| Formula | Case | Method | Remark | Lower limit of log10 of the uptake rate on Cu(111) over that on SiOCH (150 °C) | Lower limit of log10 of the uptake rate on Cu(111) over that on SiOCH (250 °C) | Lower limit of log10 of the uptake rate on Cu(111) over that on SiOCH (350 °C) | Upper limit of log10 of the uptake rate on Cu(111) over that on SiOCH (150 °C) | Upper limit of log10 of the uptake rate on Cu(111) over that on SiOCH (250 °C) | Upper limit of log10 of the uptake rate on Cu(111) over that on SiOCH (350 °C) |
|---|---|---|---|---|---|---|---|---|---|
| bare Cu(111) versus methylated amorphous SiO2 (a model of SiOCH), with 2.8 Si-CH3 and 1.4 OH per nm² | initial uptake of bis(ethylcyclopentadienyl)ruthenium after the inhibitor bis(dimethylamino)dimethylsilane (100 Pa; a full layer wherever it stays), precursor pressure at the surface 10 Pa | transition-state theory on optB88-vdW//r²SCAN+rVV10 (no better than guessing on published processes) | r2SCAN+rVV10 missed its lab check on sticking probabilities; first steps on ideal surfaces, not a film's selectivity; one patch of a glass that a learned potential made; the limits are for a further step that takes 1 s or no time; the slab may have a lower form; this approach missed its lab check on selectivity; uptake on Cu(111) may be too high; uptake on SiOCH may be too high | 18.4 | 14.0 | 11.1 | 23.4 | 17.3 | 13.9 |